First-principles data

PBE predicts that cubic zirconium(IV) carbide ([001] axis strained uniaxially by +1.5%) has a DOS near E_F (about ±0.2 eV) of 0.154 states/eV per atom, an average Fermi velocity of 5.528 10⁵ m/s, an energy relative to the unstrained structure of 3.574 meV/atom and a uniaxial tensile stress (negative in compression) of 5.881 GPa.
PBEsol+D3(BJ) predicts that In3BP4 (P-43m, #215) has a heat of formation of -0.03 eV per atom.
PET-OMat-S (machine-learned potential) gives KCoO4 (I4_1/a, #88) an elastic stiffness constant C11 of 28.77 GPa, an elastic stiffness constant C12 of 12.27 GPa, an elastic stiffness constant C13 of 13.41 GPa, an elastic stiffness constant C33 of 33.18 GPa and an elastic stiffness constant C44 of -45.79 GPa.
PBE predicts that ordered RuSn0.5Si0.5 (P-6m2, #187) has a DOS near E_F (about ±0.4 eV) of 1.112 states/eV per atom.